{"compound": "Na3ScCl6", "space_group": "No. 146", "method": "HLE17", "remark": "doubtful", "directional harmonic mean hole mass ⟨1/mh*⟩⁻¹ [m_0]": 6.909}
{"compound": "LiVPtHg", "space_group": "No. 216", "method": "optB88-vdW", "directional harmonic mean hole mass ⟨1/mh*⟩⁻¹ [m_0]": 0.234, "G_VRH [GPa]": 25.18, "polycrystalline Young's modulus (Hill) [GPa]": 70.98, "single-crystal elastic constant C11 [GPa]": 142.8, "single-crystal elastic constant C12 [GPa]": 125.1}
{"compound": "C8H6N2S6", "space_group": "P21/c", "system": "at 1.5 GPa", "method": "r2SCAN+D3(BJ)", "directional harmonic mean hole mass ⟨1/mh*⟩⁻¹ [m_0]": 0.928}
{"compound": "α-Ga2O3", "space_group": "R-3c", "system": "+1.2% biaxial strain in the (10-10) plane", "method": "HSE06", "remark": "doubtful", "directional harmonic mean hole mass ⟨1/mh*⟩⁻¹ [m_0]": 1.200}
{"compound": "Mg2CuAlS4", "space_group": "No. 121", "method": "SCAN", "remark": "doubtful", "directional harmonic mean hole mass ⟨1/mh*⟩⁻¹ [m_0]": 1.804}
{"compound": "tetragonal HfO2", "system": "uniaxial [110] strain of +1.6%, laterally clamped", "method": "PBEsol", "remark": "doubtful", "directional harmonic mean hole mass ⟨1/mh*⟩⁻¹ [m_0]": 1.531}
{"compound": "Mg3Zn3S2Se4", "space_group": "No. 156", "system": "P = 4 GPa", "method": "PBEsol", "directional harmonic mean hole mass ⟨1/mh*⟩⁻¹ [m_0]": 0.403}
{"compound": "CI2Se4", "space_group": "No. 33", "method": "LDA", "directional harmonic mean hole mass ⟨1/mh*⟩⁻¹ [m_0]": 2.003}